Crystal	Case	Method	Remark	Result
H interstitial near the amorphous Al2O3/amorphous InGaZn4O7 interface	within amorphous InGaZn4O7, 1.7 Å off interface 2, attached to 1 O in charge state q = +1, to 2 Zn in charge state q = -1	DFT-HSE06	one site in one model; one charge is only metastable; its depth differs with its charge; this method missed its lab check	trap energy E_T − E_V for the +1/0 transition, with respect to the a-InGaZn4O7 valence band 5.32 eV; E_c − E(+1/0), amorphous InGaZn4O7 -2.85 eV; trap energy E_T − E_V for the +1/0 transition, with respect to the a-Al2O3 valence band 5.47 eV; E_c − E(+1/0), amorphous Al2O3 -0.04 eV
substitutional N on an O site near the amorphous HfO2/amorphous InGaZn4O7 interface	2.7 Å into the a-InGaZn4O7 from interface 1	TASK	one site in one model; the glass itself may hold the carrier; includes a wider rearrangement of the stack; the same calculation in HSE06 missed its lab check	trap energy E_T − E_V for the +2/0 transition, with respect to the a-InGaZn4O7 valence band 0.78 eV